- α-cristobalite SiO2(101) terminated by 4.9 non-geminal single silanol groups per nm², reaction Hf-O-H* + SiCl4 → Hf-O-SiCl3* + HCl (next cycle's ligand exchange; following O-H* + HfCl4 → O-HfCl3* + HCl and then O-HfCl3* + H2O → O-HfCl2(OH)* + HCl and then O-HfCl2(OH)* + H2O → O-HfCl(OH)2* + HCl and then O-HfCl(OH)2* + H2O → O-Hf(OH)3* + HCl; the grafted Hf is bonded to one O and one OH of the surface), lateral cell area of 1.63 nm²: rev-vdW-DF2//r2SCAN+rVV10 (remark: not checked against measurements) adsorption energy of the reactant before it reacts (negative values mean binding) -0.51 eV, ΔE_rxn from the separated reactants to the separated products -0.38 eV, reaction energy from separated reactants to separated products, best site found -0.63 eV, reaction energy excluding product desorption (separated reactants to adsorbed products) -0.92 eV, desorption energy of the gaseous product 0.54 eV
- clean CoSi2(111) surface with Si–Co–Si trilayer termination, surface Co atom (bonded to 7 Si, and to C of the adsorbate; 0.4 Å below the adsorbate-free surface's top heavy atom) beside reacted CF3COOH (split into OH (on Co and Si) and C2F3O (on Co and Si)), adsorption density 0.91 nm⁻²: r2SCAN on r2SCAN+rVV10 geometries (remark: other products may be lower) net Bader charge of the cobalt atom in the ground state -0.81 e, Bader charge on Co in the core-hole state, including the charge of the hole -0.61 e
- clean GaAs(111)A-2×2, reaction In(CH3)3(g) → In(CH3)2* + CH3* (dissociative adsorption; In(CH3)2 goes to the As atom and CH3 to the Ga atom) at two bonded surface atoms (bare Ga and bare As), 1.66 nm² cell: HSE06-D3(BJ)//r2SCAN+rVV10 (remark: not checked against measurements) adsorption energy of the reactant before it reacts (negative values mean binding) -0.96 eV, reaction energy from separated reactants to product -1.86 eV
- gas-phase ion-pair formation e⁻ + Rh(hfac)(CO) → Rh(CO)⁺ + hfac⁻ + e⁻, hfac: hexafluoroacetylacetonato: r2SCAN-D4//ωB97X-D3(BJ) (remark: not checked against measurements) thermochemical threshold at 0 K 7.85 eV
- second intermediate in the aqueous cleavage of the Si-Si bond of Si(OH)3-SiH2OH (a cluster model of silicon) by F⁻, 3 further explicit waters, etchant at 1 mol/L, associative path; at this point: with the bond broken and a new group on the center: B3LYP-D4/C-PCM interatomic distance r(Si-Si) for the bond to the departing group 4.372 angstrom, internuclear separation R(Si–F) of the new bond 1.612 angstrom, angle of the new bond relative to the bond to the leaving group 161 degrees
- isolated neutral Si–Cu diatomic system, spin-polarized (unrestricted), lowest state found: scalar-relativistic r2SCAN ⟨S**2⟩ at r = 0.5 Å 0.76, ⟨S**2⟩ at r = 0.6 Å 0.76, ⟨S**2⟩ at r = 0.7 Å 3.76, ⟨S**2⟩ at r = 0.8 Å 3.76, ⟨S**2⟩ at r = 0.9 Å 3.75, ⟨S**2⟩ at r = 1 Å 3.76
- NH3 adsorbed on N/Ti-terminated TiN(100): rev-vdW-DF2 (remark: this method missed its lab check) adsorbate binding energy (negative = attractive) -0.86 eV
- the gas-phase reaction Ti(N(CH3)2)4 → TiH(N(CH3)2)3 + CH3NCH2: optB88-vdW//PBE0-D3(BJ) (remark: the same calculation in ωB97M-V missed its lab check on main-group barriers; the saddle lies below the separated products) transition-state enthalpy relative to reactants at 298 K, one step 184.6 kJ mol⁻¹
- one potassium atom on an unsupported, defect-free monolayer of GaS, as adsorbed, periodic sheet model with 64 atoms: r2SCAN+rVV10 (remark: the spin state depends on the k-mesh) HOMO level, with the atom-side vacuum level as zero -2.45 eV, E_LUMO vs. vacuum level on the side with the atom -2.35 eV
- gaseous CrOF2⁻, quartet, anion of: difluorooxochromium: ωB97X-D3(BJ) q_Hirshfeld(Cr) 0.45 e, q_Hirshfeld(O) -0.59 e, Hirshfeld atomic charge of each F -0.43 e, Hirshfeld spin population on the Cr atom 2.92, Hirshfeld spin population on the O atom -0.03, Hirshfeld Nα − Nβ for each F atom 0.05
- otherwise hydrogen-covered 4H-SiC(000-1), reaction SiHCl3(g) → SiHCl2* + Cl* (dissociative adsorption) at two neighbouring top atoms (bare C and bare C), lateral cell area of 0.98 nm²: r2SCAN+rVV10 (remark: its electronic state is in doubt) d(Si–C) at the TS (bond formed) 2.56 angstrom, d(Cl–C) at the TS (bond formed) 2.70 angstrom, d(Si–Cl) at the TS (bond cleaved) 2.09 angstrom, lower bound on the TS imaginary frequency 335 cm⁻¹
- bare anatase TiO2(101), ordered monolayer of the alcohol C12H26O (R-OH → RO* + H*, R = dodecyl, H* on a surface anion): r2SCAN+rVV10 on rev-vdW-DF2 geometries (remark: this kind of calculation missed its lab check; at one density or more, protons moved, so the layer isn't quite the equation's product) surface density that minimises the energy per adsorbed molecule (2.58, 3.45 and 5.17 compared) 5.17 molecules/nm²
- 3C-GaP, H_i, charge 0, spin 1/2, about C3v symmetry, nucleus: Ga with 4 P at 2.36 Å, 3.87 Å from the atom with the most spin, mean of 3 alike: HSE06 hybrid DFT (remark: this charge is never the stable one; the isotropic part lacks core polarization) ⁶⁹Ga principal hyperfine coupling constant (smallest in magnitude) 56.3 MHz, middle principal value of A(⁶⁹Ga) by magnitude 57.5 MHz, largest-magnitude principal value of the ⁶⁹Ga hyperfine tensor 67.5 MHz
- amorphous Al2O3 with 7.2 OH/nm², Mo(CO)6 adsorbed on a full inhibitor layer of methanethiol (bound by MeSH + OH* → CH3S* + H2O; 4.5 per nm²), 10 Pa gas pressure, 1.11 nm² cell: transition-state theory on r2SCAN+rVV10 (remark: not checked against measurements; one patch of a glass that a learned potential made; the slab has a lower form; with estimated vibrations) log10(θ) at adsorption-desorption equilibrium for the intact molecule, 250 °C, reactions ignored -6.7
- non-crystalline Si3N4 with 4.3 surface NH2 and 4.3 surface NH per square nanometer, reaction N-H* + Ru(tmm)(CO)3 → N-Ru(CO)3(tmm·H)* (Ru(tmm)(CO)3 = tricarbonyl(trimethylenemethane)ruthenium) at a full inhibitor layer of acetylacetone (enol) (bound by Hacac + NH2* → C5H7O2* + NH3; 3.4 per nm²), less one molecule per cell,, slab cell with a surface area of 1.16 nm²: HSE06-D3(BJ)//r2SCAN+rVV10 (remark: not checked against measurements; its edge-sharing tetrahedra may be unusually reactive; one patch of a glass that a learned potential made; the slab has a lower form) transition-state energy referenced to the reactants at infinite separation 2.38 eV, activation energy Ea referenced to the adsorbed state 2.97 eV, shift of the transition-state energy by the inhibitor, inhibited less uninhibited surface, each at its best site 2.03 eV
- amorphous-phase Ga2O3, Ga atom (bonded to 4 O; 3.20 Å from the defect) at interstitial H (charge +1; as a hydroxyl; nearest metals Ga at 2.3 Å, Ga at 2.3 Å, Ga at 2.8 Å, Ga at 2.8 Å and Ga at 3.2 Å): HSE06 on r2SCAN geometries (remark: such values missed their lab check; a learned potential made the glass) ⁷¹Ga quadrupolar coupling constant C_Q 10.9 MHz